DFT results

| crystal | space group | experiment | theory | shear modulus μ [GPa] | Young's modulus [GPa] |
|---|---|---|---|---|---|
| CsRbCa$_2$HfNb$_2$O$_{10}$ | P2$_1$/c | - | DFT-r2SCAN | 42 | 104 |
| Cd2ZnTe3 | Cc | - | r2SCAN+rVV10 | 17 | 45 |
| SnGeO$_3$ | R-3 | - | DFT-r2SCAN | 27 | 64 |
| Sc$_2$Al$_2$S$_2$F$_7$ | I4/mmm | - | DFT-r2SCAN | 65 | 162 |
| magnesium titanium oxide MgTi$_3$O$_6$ | R-3 | - | r2SCAN+U | 90 | 225 |
| lanthanum aluminum ruthenium oxide La$_2$AlRuO$_6$ | P2$_1$/c | - | DFT-r2SCAN | 67 | 179 |
| vanadium telluride V$_2$Te | Pmmn | - | DFT-r2SCAN | 36 | 93 |
| ZrSiO | P4/nmm | - | DFT-r2SCAN | 122 | 301 |
| CsKGa$_2$O(BO$_3$)$_2$ | C222$_1$ | - | DFT-r2SCAN | 8 | 22 |
| Ti4PbC3 | R-3m | - | DFT-r2SCAN | 121 | 295 |
| zircon-type YVO$_4$ | - | Young's modulus 133 GPa | r2SCAN+U | 53 | 141 |
| MoAs$_{23}$Te$_{12}$Se$_{24}$ | Pm | - | r2SCAN+rVV10 | 19 | 45 |
| Th$_2$Si$_3$S | Cmcm | - | DFT (LDA) | 58 | 149 |
| La-Mg-Ni-Ag compound La$_3$Mg$_3$Ni$_2$Ag | P-62m | - | DFT-PBEsol | 22 | 60 |
| Tb-Ni-Ga compound TbNiGa$_4$ | Cmcm | - | DFT-r2SCAN | 53 | 135 |
| AlAsO$_4$ | P2$_1$/c | - | DFT-r2SCAN | 66 | 166 |